## the reaction Al(N(CH3)2)3* → Al(N(CH3)2)2* + N(CH3)2* on Al/Sc-terminated Al3Sc(111) precovered with 10.3 Sc per nm², 2.03 nm² cell
harmonic transition-state theory on RPBE//rev-vdW-DF2 results
remark: the surface itself rearranges; may be too fast, as any rise to the separated fragments isn't counted
log10 of the forward rate constant in s⁻¹ (200 °C): 12.1
log10 of the forward rate constant in s⁻¹ (300 °C): 12.2
log10 of the forward rate constant in s⁻¹ (400 °C): 12.3
log10 of the reaction probability per collision from the gas (300 °C): 0.0

## amorphous multicomponent oxide with In, Ga and Zn cations in a mole ratio of 2:1:3, mean spectrum of 8 random O atoms, defect-free quenched configuration #4, spectral broadening 1 eV, measured ZnO peak used as the energy calibration standard
r²SCAN with a full core hole results
remark: such values missed their lab check; a learned potential made the glass
onset of the O K-edge absorption (where the cross-section reaches 0.25 Mb): 531.64 eV
centroid of the O K-edge absorption (over 528 to 548 eV): 538.35 eV
peak energy of the O K-edge absorption (1st of 2 peaks): 533.2 eV
peak energy of the O K-edge absorption (2nd of 2 peaks): 537.4 eV

## amorphous In-Ga-Zn oxide (In:Ga:Zn = 1:4:1), O atom (neighbours Ga at 1.84 Å (which has 5 O), Ga at 1.89 Å (5 O), Ga at 2.01 Å (6 O)), defect-free, quenched sample 3, 1 eV broadening, energy scale calibrated to ZnO's measured peak
r²SCAN with half a core hole results
remark: not checked against measurements; a learned potential made the glass
peak cross-section of the O K-edge absorption (1st of 3 peaks): 1.00 Mb
peak cross-section of the O K-edge absorption (2nd of 3 peaks): 1.03 Mb
peak cross-section of the O K-edge absorption (3rd of 3 peaks): 1.09 Mb

## clean Co(0001) surface, surface Co atom (bonded to H and 9 Co; level with the adsorbate-free surface's top heavy atom; one of 2 alike) beside reacted SiH3Cl (split into ClH2Si (on Co) and H (on Co)), adsorbate coverage of 1.19 per nm²
RPBE ΔSCF on r²SCAN+rVV10 geometries results
remark: its lab check passed, but had no case like this; other products may be lower; about the mean of a spin-split line
core-level Co 2p3/2 binding-energy shift (relative to the substrate's own line): -0.14 eV

## quartz-type germanium dioxide, oxygen–germanium divacancy, charge +1, spin 1/2, about C1 symmetry, nucleus: Ge with 4 O at 1.74 to 1.77 Å, 1.77 Å from the atom with the most spin
HSE results
quadrupole coupling eQVzz/h of ⁷³Ge: 8.84 MHz
field-gradient asymmetry η: 0.31
net spin on the atom (in its Voronoi cell): -0.005 electrons
net s spin on the atom (in its PAW sphere): -0.008 electrons
net p spin on the atom (in its PAW sphere): -0.013 electrons
net d spin on the atom (in its PAW sphere): 0.008 electrons

## indium gallium oxide (amorphous, 1 In per 1 Ga), O atom (bonded to 2 In and 1 Ga; 3.20 Å from the defect) at an O vacancy (charge +2; the missing O was bonded to 3 In and 1 Ga; nearest metals In at 2.3 Å, Ga at 2.4 Å, In at 2.6 Å, In at 2.8 Å and In at 3.8 Å)
r²SCAN results
remark: not checked against measurements; a learned potential made the glass; without the cell's charged background, about 0.2 eV higher per unit of positive charge; with the core hole its sign may differ
initial-state O 1s binding-energy shift (relative to its element's mean in the defect-free film): 0.19 eV
initial-state O 1s binding-energy shift (relative to the same atom without the defect): 0.14 eV

## bare Si(100) in the p(2×2) buckled-dimer reconstruction, Cl atom (bonded to Ta; Cl-Ta 2.30 Å) of intact adsorbed TaCl5, adsorbate coverage of 0.85 per nm²
PBEsol ΔSCF on r²SCAN+rVV10 geometries results
remark: not checked against measurements; partly dissociated, with a bond stretched by over 18%; at best metastable, as a reacted form is lower; less sure, as electrons probably drifted into a level that the hole pulls down; a charge-transfer final state, so the main line may lie higher
core-level Cl 2p3/2 binding-energy shift (relative to Cl bonded to Ta in gaseous TaCl5, a mean over 5 such atoms): -1.84 eV

## SiHCl2 adsorbed on Si-terminated IrSi(011) (b < a < c) precovered with 19.1 Ir nm⁻², periodic surface cell of 1.57 square nanometres
rev-vdW-DF2 results
remark: an adsorbed state may be short-lived
shortest bond from adsorbate Cl to surface Ir: 2.73 Å
shortest bond from adsorbate Si to surface Ir: 2.27 Å
Cl-Si bond length within the adsorbate: 2.14 Å
Si-H bond length within the adsorbate: 1.49 Å

## AuAl2 (purple plague) in Fm-3m, Br bound to the Au vacancy, Br coordinated by 8 Al
PBEsol on rescaled r²SCAN geometries results
remark: not checked against measurements; the lowest interstitial has a host atom off its site, which may take a high barrier to reach; in the undisturbed crystal it would dissolve less, bind to vacancies much more strongly and perhaps move faster
binding energy of interstitial Br to the vacancy (positive if they attract, without zero-point energy): 2.87 eV
binding energy of interstitial Br to the vacancy (positive if they attract, with zero-point energy from r2SCAN): 2.88 eV

## (010)-oriented YF3 surface, ligand transfer F* + AlCl(CH3)2 → Cl* + AlF(CH3)2, which hands Cl to a top Y atom (originally bonded to 8 F), in-plane supercell area: 1.66 nm2
rev-vdW-DF2//r²SCAN+rVV10 results
remark: not checked against measurements
adsorption energy before reaction (negative if bound): -1.30 eV
reaction energy (from the separated reactants to the separated products): -0.08 eV
reaction energy (from the separated reactants to the adsorbed products, before desorption): -1.69 eV
desorption energy of the gaseous product: 1.62 eV

## fluorinated wurtzite ZnO(0001), with 5.6 bridging F per nm², recoil ejection of F from the surface, F atom 0.01 Å below the topmost atom, with 3 F-Zn bonds to the surface, recoil along the outward surface normal, 1.08 nm² cell, 0 K
r²SCAN results
mean length of its F-Zn bonds to the surface (before the kick): 2.16 Å
Bader charge of the kicked F (before the kick): -0.78 e
mean Bader charge of the Zn bonded to it (before the kick): 1.34 e

## vacancy-compensated Sr-doped Pca2₁ Hf0.25Zr0.75O2, Sr on 3.12% of cation sites and vacancies on 1.56% of O sites, zero external stress, single Zr24Hf7SrO63 SQS cell, concerted ferroelectric switching via tetragonal geometry
HSE06 on r²SCAN+rVV10 geometries results
remark: not checked against measurements
switching barrier: 41.4 meV per formula unit

## InAlP2 (P-4m2) with 1.56% of the P sites occupied by S (3.4×10²⁰ cm⁻³), chemically ordered alloy, periodic neutral impurities, r2SCAN lattice of the undoped host, spin-orbit coupling neglected
LAK on r²SCAN geometries results
remark: the same calculation in HSE06 missed its lab check
calculated change in the band gap (undoped host with as many electrons in jellium): 0.001 eV

## pristine anatase TiO2(101), C atom (bonded to 2 H and 2 C; one of 2 alike) of intact adsorbed BuSH, adsorbate coverage of 0.86 per nm²
r²SCAN+rVV10 results
bond length C-H: 1.10 Å
shortest bond length C-C: 1.52 Å
longest bond length C-C: 1.53 Å
height above the adsorbate-free surface's top heavy atom: 2.2 Å

## bare TiO2-terminated tetragonal SrTiO3(001), etch step *TiBr + HBr(g) → *TiBr-Br + H (on 1 O) (HBr splitting its H-Br bond; once the site has reacted with 1 HBr), in-plane supercell area: 1.21 nm2
rev-vdW-DF2//r²SCAN+rVV10 results
remark: not checked against measurements
adsorption energy before reaction (negative if bound): -0.47 eV

## SiH4(ads) → SiH3(ads) + H(ads) on TaSi2(10-12) (Si termination, Ta precoverage 17.7 nm⁻²), periodic surface cell of 1.53 square nanometres
harmonic transition-state theory on r²SCAN+rVV10//rev-vdW-DF2 results
remark: the same calculation in rev-vdW-DF2 missed its lab check on clean surfaces' barriers; an adsorbed state may be short-lived; it may split as it lands; the layer has a lower arrangement that the search missed
log10 of the forward rate constant in s⁻¹ (200 °C): 13.0
log10 of the forward rate constant in s⁻¹ (300 °C): 13.1
log10 of the forward rate constant in s⁻¹ (400 °C): 13.1